| Formula | Space group | Theory | Remark | Maximum zone-center phonon frequency (no LO-TO splitting) [cm⁻¹] |
|---|---|---|---|---|
| ordered Ca0.5Sr0.5InCl3 | R3, no. 146 | PET-OMAD-S (machine-learned potential) | without LO-TO splitting | 238 |